{"formula": "hexagonal HfB2", "sg": "P6/mmm", "case": "migration of the F interstitial, [001] direction, where diffusivity is lowest", "xc": "r2SCAN+rVV10 + harmonic transition-state theory on rescaled r2SCAN geometries and vibrations", "remark": "not checked against measurements; most of the impurity would be trapped at vacancies, so a measured diffusivity would be lower", "log10 of the diffusivity in m²/s (100 °C)": -34.4, "log10 of the diffusivity in m²/s (400 °C)": -21.4, "log10 of the diffusivity in m²/s (800 °C)": -15.4, "activation energy of diffusion (Arrhenius slope at 400 °C) [eV]": 2.16, "log10 of the diffusion prefactor D0 in m²/s (400 °C)": -5.3}
{"formula": "cubic Y2O3", "sg": "Ia-3", "case": "(F(O)–H(i)) defect complex, charge -1, spin 1/2, about C1 symmetry, nucleus: Y with 6 O at 2.25 to 2.37 Å, 3.74 Å from the atom with the most spin", "xc": "HSE06 hybrid DFT", "remark": "hardly checked against measurements for such a metal; the orbital term is left out, and may be large; the isotropic part lacks core polarization", "principal ⁸⁹Y hyperfine value (smallest in size) [MHz]": -18.3, "principal ⁸⁹Y hyperfine value (middle in size) [MHz]": -19.3, "principal ⁸⁹Y hyperfine value (largest in size) [MHz]": -27.0}
{"formula": "amorphous indium gallium zinc oxide with an atomic ratio of In:Ga:Zn = 2:1:3", "case": "In atom (bonded to 5 O; to 6 O without the defect; 2.56 Å from the defect) at an O vacancy holding two H (charge +2; as one H on metal and a hydroxyl; the missing O was bonded to 3 In and 1 Zn; nearest metals In at 2.1 Å, In at 2.1 Å, Zn at 2.5 Å, In at 2.6 Å and Zn at 3.2 Å)", "xc": "r2SCAN meta-GGA", "remark": "such values missed their lab check, which had only other elements; a learned potential made the glass", "quadrupole coupling C_Q of ¹¹⁵In [MHz]": -272, "field-gradient asymmetry η": 0.64}
{"formula": "bixbyite In2O3", "sg": "Ia-3", "case": "(F(O)–V(In)) defect complex, In site, CN = 6 (O), d_avg = 2.19 Å, M = 1 μB (q = +1), 0 μB (q = 0)", "xc": "HSE06 hybrid DFT", "remark": "one charge is never the lowest (negative U); a lower electronic state was found; the host also self-traps holes; such energies were too low in their lab check", "vertical emission energy if radiative (hole capture at charge 0) [eV]": 0.47}